| Crystal | System | Theory | Remark | Change in the vacuum level from the unmodified surface, with potentials aligned deep in the slab [eV] |
|---|---|---|---|---|
| restructured bare (001) surface of monoclinic HfO₂ following uptake of 0.9 HF per nm² | 1.05 nm^2 surface supercell | r²SCAN+rVV10 | - | 0.02 |
| Si(111):Cl with one Cl on every top-layer Si atom, plus 5.2 adsorbed Cl per nm² | 1.15 nm^2 surface supercell | RPBE//r²SCAN+rVV10 | a rebuilt layer, which a real surface needn't reach; r2SCAN+rVV10 missed its lab check on level shifts | 0.07 |